Computed values

## Y2Ni5Si2 (P4/mmm)
SevenNet-l3i5 (machine-learned potential) results
K0: 119 GPa

## Ag₃NiBa₂Si₂ (P3m1, No. 156)
DFT (r2SCAN) results
K0: 57 GPa

## PbTa2O6 (P4/mmm)
hybrid DFT (HSE06) results
K0: 225 GPa

## CsGeBiI₆ (P312, No. 149)
PET-OMAD-S (machine-learned potential) results
K0: 9 GPa

## Hf2AlC MAX phase (P63/mmc)
DFT (r2SCAN) results
K0: 145 GPa

## o-HfO₂ (Pca2₁, No. 29)
DFT (r2SCAN) results
K0: 229 GPa
experiment: HfO2 (PbCl2 type, Pnma): bulk modulus 340 GPa

## MgCa₂Te₃ (Immm, No. 71)
DFT (PBEsol) results
K0: 43 GPa

## Nb₄TiC₄ (I4/m, No. 87)
DFT (PBEsol) results
K0: 242 GPa

## InBa (P1̄, No. 2)
DFT (r2SCAN) results
K0: 24 GPa

## Zr₅HfN₅ (C2/m, No. 12)
PET-OMAD-S (machine-learned potential) results
K0: 213 GPa

## Au3Ag7 (C2/m)
DFT (r2SCAN) results
K0: 117 GPa

## NiGe₂ (C2/m, No. 12)
PET-OMat-S (machine-learned potential) results
K0: 103 GPa